DFT results

When the 4H polytype of SiC containing 10^19.9 Al dopant atoms/cm³ after growth at 1800 °C in a 10^0 bar hydrogen ambient with anion share 0.7 is calculated with our DFT code (r2SCAN) (remark: hydrogen from H2 or its compound with the anion, whichever gives it the lower chemical potential), the decimal logarithm of the hole number density per cubic centimetre is 19.25, the compensating charge density (log10 of the value in cm⁻³) is 15.16 and the supersaturation (μ − μ_sat) is -0.301 eV.
We ran VASP (PBEsol) on WS2, doped with 10^20.7 cm⁻³ Nb, grown at 1000 °C with anion share 0.7 and found that its decimal logarithm of the hole number density per cubic centimetre is 20.70, its log10 of the solubility limit in cm⁻³ is 20.81 and its supersaturation (μ − μ_sat) is -0.0877 eV.
When SnSe, doped with 10^18.92 cm⁻³ Na, grown at 450 °C with anion share 1 is calculated with VASP (PBEsol with hybrid band edges), the decimal logarithm of the hole number density per cubic centimetre is 19.05, the compensating charge density (log10 of the value in cm⁻³) is 13.55, the log10 of the solubility limit in cm⁻³ is 19.93 and the supersaturation (μ − μ_sat) is -0.292 eV.
When Ge, doped with 10^20.27 cm⁻³ Ga, grown at 800 °C is calculated with VASP (PBEsol with hybrid band edges), the decimal logarithm of the hole number density per cubic centimetre is 20.27.
We ran VASP (PBEsol with hybrid band edges) on GaAs, doped with 10^20.35 cm⁻³ Be, grown at 600 °C with anion share 0.5 and found that its decimal logarithm of the hole number density per cubic centimetre is 19.85 and its supersaturation (μ − μ_sat) is 0.160 eV.